Simulation summary

compound; symmetry; case; method; remark; result
clean AlN(10-10) slab; -; "surface N atom (bonded to N and 4 Al; 0.9 Å below the adsorbate-free surface's top heavy atom) beside reacted F2 (split into 2 × F (on Al)), adsorbed at an areal density of 1.08/nm²"; r2SCAN+rVV10; other products may be lower; "bond length N-N 1.74 Å; shortest bond length N-Al 1.88 Å; longest bond length N-Al 1.97 Å"
wurtzite GaN; No. 186; N on the Ga site (N_Ga), Cs geometry, charge q = +3; PBEsol at r2SCAN's lattice; -; bond length N-N (the shortest at the defect) 1.320 Å